First-principles data

GFN1-xTB (tight binding) run on B₇NP₆ (space group I4̄m2) finished: elastic constant C13 = 102.2 GPa, elastic constant C33 = 330.6 GPa, elastic constant C44 = 134.1 GPa, Poisson's ratio (Hill average) = 0.202, Vickers hardness (empirical estimate) = 19.81 GPa, longitudinal speed of sound in a polycrystal = 10.90 km/s
DFT-HSE06 run on SrPbCr₂O₈ (space group I4̄m2) finished: density = 4.645 g/cm³, mean distance to the nearest neighbour = 1.788 Å, lattice constant a = 7.595 Å, lattice constant c = 6.529 Å, mean distance from the Pb site to its 8 nearest neighbours = 2.603 Å
DFT-PBEsol run on Mo₃VSe₄Te₄ (space group Pm), uniaxially strained by -4.5% along [010], zero transverse strain finished: density of states within about 0.4 eV of the Fermi level = 0.390 states/eV per atom
rVV10 run on Co₅CuAl₄ (space group P4/mmm), P = 10 GPa finished: net magnetic moment = 0.05 μB per atom